Computed values

With LAK + Landauer transport, we obtain for tantalum at a Σ5 coincidence-site-lattice symmetric tilt boundary in fcc Cu, (210) plane and [001] tilt axis (solute in place of Cu, solute density per area 1.17 nm⁻²) (remark: the same calculation in r2SCAN missed its lab check on pure metals' clean boundaries; may not be converged) a segregation-induced change in GB specific resistance of 0.253 fΩ m², a resistance-area product of 0.398 fΩ m², a mean reflection coefficient for electrons of 31.5 % and an area-normalized Landauer conductance of 0.7906 ×10¹⁵ S/m².